Simulation summary

With scalar-relativistic LDA, we obtain for the nickel–cesium neutral-atom pair in isolation (lowest electronic state found, head-on collision, by centre-of-mass energy) (remark: not checked against measurements) an internuclear separation at closest approach for E = 1000 eV of 0.633 Å and an internuclear separation at closest approach for E = 3000 eV of 0.4545 Å.